First-principles data

| Crystal | Space group | System | Method | Remark | Result |
|---|---|---|---|---|---|
| SnSi5C6 | C2, #5 | P = 15 GPa | LDA | - | average volume per atom 10.3 A^3/atom |
| Cu2CoTi | Pmmm, #47 | - | GGA-PBE | - | average volume per atom 12.5 A^3/atom |
| layered hexagonal aluminium nitride | - | - | PET-OMat-S (machine-learned potential) | - | E − EZB 93.15 meV per atom |
| AlGa3O6 | R3, #146 | - | GGA-PBEsol | - | average volume per atom 9.4 A^3/atom |
| Y2Ge2Te5 | P3m1, #156 | ordering with P3m1 symmetry, 36% of pairs unlike | r²SCAN+rVV10 | doubtful: it includes the strain energy of another functional's geometry | energy relative to the P-3m1 ordering with 29% unlike pairs 12.52 meV per atom |
| NbN (niobium mononitride) | Fm-3m, #225 | - | GGA-PBE | without LO-TO splitting | highest phonon wavenumber at q = 0 (without LO–TO splitting) 379 cm⁻¹ |
| SnGe5Se6 | Pm | +0.5% biaxial strain in the (001) plane | GGA-PBEsol | - | average volume per atom 23.0 A^3/atom |
| MnTe2 (manganese ditelluride) | Pa-3, #205 | - | GGA-PBEsol | doubtful | density of electronic states g(E) within roughly 0.4 eV on either side of the Fermi level 0.856 states/eV per atom |